Calculated properties

| compound | system | method | remark | harmonic average of the effective mass of holes over crystal directions [m0] |
|---|---|---|---|---|
| chalcopyrite-type LiPN$_2$ | -1% uniaxial strain along [100] | r2SCAN | doubtful | 1.257 |